r2SCAN run on SnSi2Ge2C (space group Pc), 2:2 superlattice (remark: doubtful: differences from other cells or methods may come from unequal k-meshes, smearings or other settings) finished: density of states within about 0.4 eV of the Fermi energy = 0.116 states/eV per atom
HSE06 run on BaCa2Zn2Cd2 (space group R-3m) (remark: doubtful: it includes the strain energy of another functional's geometry) finished: E_form = -0.20 eV/atom
optB86b-vdW run on Hf2NiCu3Ga2 (space group P3m1) finished: density of states within about 0.4 eV of the Fermi energy = 0.459 states/eV per atom
SevenNet-0 (machine-learned potential) run on ordered Ti2Al0.5Ga0.5O (space group P-6m2), 1:1 superlattice finished: Debye temperature from elastic constants = 429.5 K
LDA run on CoRhIn4 (space group Pmmm), 1:1 superlattice (remark: doubtful: it includes the strain energy of another functional's geometry) finished: E_form = -0.19 eV/atom
PBEsol run on full-Heusler Sr2AuBi finished: directionally averaged hole effective mass (harmonic mean) = 0.107 m₀
r2SCAN run on Ta2Cr3Co (space group R-3m) finished: density of states within about 0.4 eV of the Fermi energy = 0.861 states/eV per atom, spin polarization near the Fermi level = -3.66 %, max. atomic spin moment m_s = 1.437 μ_B
r2SCAN run on SrMgPH (space group P-6m2) (remark: doubtful: the cell's symmetry or starting geometry may have kept it from a lower structure) finished: E_form = -0.93 eV/atom
PBEsol run on Zr6PtPd (space group Pm-3) finished: E_form = -0.46 eV/atom
r2SCAN run on Ti2CdAu (space group P4mm), 1:1 superlattice finished: E_form = -0.26 eV/atom
SevenNet-l3i5 (machine-learned potential) run on In2Al2N3P (space group R3m) finished: volume per atom = 14.8 Å³/atom
r2SCAN run on Fe3CuSb4Te4 (space group Pm) (remark: not the ground state) finished: E_form = 0.12 eV/atom
HSE06 run on CrMoP2 (space group P-3m1), 1 + 1 superlattice finished: calculated bandgap energy = 0.00 eV
PET-OMat-S (machine-learned potential) run on LaAu4In (space group F-43m) finished: volume per atom = 21.8 Å³/atom
PBEsol run on MgVIrZn (space group F-43m) finished: volume per atom = 14.1 Å³/atom
MVS run on beta-MoB2 (space group R-3m) finished: density of states within about 0.4 eV of the Fermi energy = 0.287 states/eV per atom